When defect complex of C_O and H near the interface of amorphous HfO2 on amorphous InGaZnO4 (1.0 Å into the amorphous InGaZnO4 from interface 2) is calculated with HSE06 hybrid DFT (remark: one site in one model; a metastable level; the glass itself may hold the carrier; the passivant doesn't stay bonded at the defect; includes a wider rearrangement of the stack; an unsure charge correction; this method missed its lab check), the transition level above valence band of amorphous InGaZnO4 (+6/+5) is 0.66 eV.
When C on O's site near the interface of amorphous SiO2 on amorphous InGaZnO4 (1.7 Å into the amorphous InGaZnO4 from interface 1) is calculated with TASK (remark: one site in one model; the glass itself may hold the carrier; includes a wider rearrangement of the stack; the same calculation in HSE06 missed its lab check), the transition level above valence band of amorphous InGaZnO4 (+2/-1) is 1.99 eV.